Calculated properties

| formula | space group | case | functional | remark | result |
|---|---|---|---|---|---|
| junction between Cd0.625Zn0.375Se and Zn0.375Cd0.625Se0.9375Te0.0625, strained to InP (001) | - | - | HSE06 with spin–orbit coupling | - | electron barrier from the first layer into the second 0.0141 eV; hole barrier from the first layer into the second -0.109 eV; calculated first layer's gap 1.62 eV; calculated second layer's gap 1.52 eV |
| Bi(01-12) contact to single-layer arsenene | - | - | r2SCAN+rVV10 with HSE06 band edges | this method failed a lab check: a barrier's change between two contacts, against spectra | electron barrier 0.707 eV; hole barrier 1.40 eV |
| TaZr/a-Al2O3 interface | - | - | r2SCAN | a learned potential made the glass; this method failed a lab check: effective work function on HfO₂ | effective work function 3.70 eV |
| Zn2Sn2AsP3 | C2 | - | r2SCAN | - | density 4.79 g/cm³; energy above competing phases 3 meV/atom; cohesive energy 3.08 eV/atom |
| Ag(110) grown on CdAs2(110) | - | - | r2SCAN+rVV10 | this method failed a lab check: work of separation | work of separation 1.39 J/m² |
| junction between Sn0.125Ge0.875 and Si0.34375Ge0.5625Sn0.09375, strained to Si0.1875Ge0.8125 (001) | - | - | HSE06 with spin–orbit coupling | - | electron barrier from the first layer into the second 0.0324 eV; hole barrier from the first layer into the second 0.395 eV; calculated second layer's gap 0.780 eV |
| CuAl2(211) grown on ScAl3N4(010) [wurtzite (11-20)] | - | - | r2SCAN+rVV10 | - | shortest distance across 1.84 Å; interface dipole 1.23 eV |
| film of Ge(110) on Sr3As4(010) | - | - | r2SCAN+rVV10 with HSE06 band edges | - | valence offset (film less substrate) 0.448 eV; conduction offset (film less substrate) -0.0115 eV |
| Pd2B(101) grown on La2Si2O7(011) | - | - | r2SCAN+rVV10 | this method failed a lab check: work of separation | work of separation 1.01 J/m² |
| Fm-3m Rh(100) on Pnma CaZrO3(100) | - | - | r2SCAN+rVV10 | - | shortest distance across 2.00 Å; interface dipole 1.09 eV |
| TiMo | Cmmm | (111) surface | r2SCAN | - | work function 4.50 eV |
| RhTe(10-11)/CaF2(111) contact | - | - | r2SCAN+rVV10 with HSE06 band edges | this method failed a lab check: a barrier's change between two metals on one substrate | electron barrier 3.80 eV; hole barrier 5.69 eV |
| Nb3Sn(111) grown on Au(111) | - | - | r2SCAN+rVV10 | - | work of separation 3.20 J/m²; shortest distance across 2.73 Å; contact potential -1.49 eV |
| junction between Ca0.5Ba0.5SnO3 and SrHfO3, strained to KTaO3 (001) | - | - | a dielectric-dependent hybrid with spin–orbit coupling | this method failed a lab check: barrier for electrons | electron barrier from the first layer into the second 2.38 eV |
| N-terminated TaN(0001) (tungsten carbide type)–Cd(0001) interface | - | - | r2SCAN+rVV10 | - | work of separation 1.48 J/m²; work of adhesion (at most twice the metal's surface energy) 0.919 J/m²; contact angle 0 degrees; spacing 2.11 Å |
| Na2HgO2(001) grown on monoclinic BiVO4(010) | - | - | r2SCAN+rVV10 | - | work of separation 0.425 J/m²; shortest distance across 2.52 Å; interface dipole -1.74 eV |
| CuAl(001) grown on Y2C3(100) | - | - | r2SCAN+rVV10 | - | work of separation 2.79 J/m²; shortest distance across 2.12 Å; contact potential 1.59 eV |
| film of SrWO4(001) on Ge(100) | - | - | r2SCAN+rVV10 with HSE06 band edges | - | valence offset (film less substrate) -5.32 eV; conduction offset (film less substrate) -0.0379 eV |
| monolayer GaTe on Nb2CS2 | - | - | r2SCAN+rVV10 | - | unrelaxed work of separation 0.272 J/m²; spacing 3.45 Å; work function of the contact 5.94 eV; change of vacuum level on adding the sheet -0.678 eV |
| NbSe2(0001) grown on Cu2SnS3(010) | - | - | r2SCAN+rVV10 | this method failed a lab check: work of separation | work of separation 0.409 J/m² |
| Ag(111)/Ca2AsI(0001) contact | - | - | r2SCAN+rVV10 with HSE06 band edges | this method failed a lab check: a barrier's change between two metals on one substrate | electron barrier 0.811 eV; hole barrier 1.29 eV |
| BaMg2Sb2(0001) grown on Si2CN4(100) | - | - | r2SCAN+rVV10 | - | work of separation 1.04 J/m²; shortest distance across 1.97 Å; interface dipole -1.12 eV |
| film of CaMoO4(001) on Ag2ZnSnS4(001) | - | - | r2SCAN+rVV10 with HSE06 band edges | - | valence offset (film less substrate) -3.06 eV; conduction offset (film less substrate) 0.430 eV |
| ScAlCO | P63mc | - | HSEsol | - | calculated band gap 2.15 eV |
| Li(110) grown on Nb3Ge(110) | - | - | r2SCAN+rVV10 | - | work of separation 1.98 J/m²; shortest distance across 2.52 Å; contact potential -1.09 eV |
| Ag(100) grown on CaSe(100) | - | - | r2SCAN+rVV10 | - | shortest distance across 3.14 Å; interface dipole 1.25 eV |
| Ag(111) grown on Ba5Nb4O15(0001) | - | - | r2SCAN+rVV10 | this method failed a lab check: work of separation | work of separation 0.552 J/m² |
| I41/amd Sn(110) on P21/m Pt6Si5(001) | - | - | r2SCAN+rVV10 | - | work of separation 2.14 J/m²; shortest distance across 2.64 Å; contact potential -0.653 eV |
| bismite-structured Bi2O3(−101)–Au(111) interface | - | - | r2SCAN+rVV10 | this method failed a lab check: a work of adhesion's change between two substrates | work of separation 0.690 J/m²; work of adhesion (at most twice the metal's surface energy) 0.695 J/m²; contact angle 116 degrees |
| tetragonal MoO2(100)/CdTe(110) contact | - | - | r2SCAN+rVV10 with HSE06 band edges | this method failed a lab check: a barrier's change between two metals on one substrate | electron barrier 1.40 eV; hole barrier -0.113 eV |
| Zr5Te6(11-20) grown on Ca3BiN(110) | - | - | r2SCAN+rVV10 | - | shortest distance across 1.88 Å; interface dipole 2.37 eV |
| β-Al1.5Ga0.5O3/β-In0.25Ga1.75O3 on β-Al0.25Ga1.75O3(010) | - | - | a dielectric-dependent hybrid with spin–orbit coupling | - | electron barrier from the first layer into the second -1.72 eV; calculated first layer's gap 6.71 eV; calculated second layer's gap 4.88 eV |